Calculated properties

[r²SCAN+rVV10] clean (110) surface of RuAl, Si atom (in BrSi; bonded to Br, and to 2 Ru of the surface) of reacted SiBr4 (split into BrSi (on Ru), 2 × Br (on Al and Ru) and Br (on Ru)), coverage 1.00 per nm² (remark: other products may be lower): length of the Si–Br bond = 2.21 Å, length of the shortest bond from silicon to surface ruthenium = 2.22 Å, distance from Si to the farthest surface Ru atom bonded to it = 2.30 Å, Δz above the uppermost heavy atom of the adsorbate-free surface = 1.8 Å